| formula | system | functional | remark | result |
|---|---|---|---|---|
| N_O in a-InGaZnO4 | local environment of the original O: three Zn–O bonds (1.92, 1.95, 2.22 Å), one In–O bond (2.09 Å) | DD-PBE0 | a learned potential made the glass; not checked against measurements, and a related check on crystals missed; a single hole may be bound too weakly; one site in one model | (0/+) defect level below the bottom of the conduction band 1.39 eV; (-/0) defect level below the bottom of the conduction band 0.94 eV; (0/+) defect level above the top of the valence band 2.12 eV; (-/0) defect level above the top of the valence band 2.57 eV |
| gaseous PO2F | name: fluorodioxophosphorus | ωB97X-D3(BJ) | - | E_ZPE 0.309 eV |
| hexagonal BN | P dopant on a N site | HSE | - | shortest P–B separation, defect charge -2 1.85 Å; off-centre displacement of the P atom at charge -2 1.24 Å |
| SiBr4 on fluorinated α-Al2O3(0001) with 15.3 bridging F/nm² | molecular adsorbate, areal density 0.73 nm⁻² | HSE06-D3//r2SCAN+rVV10 | not checked against measurements | binding energy to the surface (negative if bound) -0.56 eV |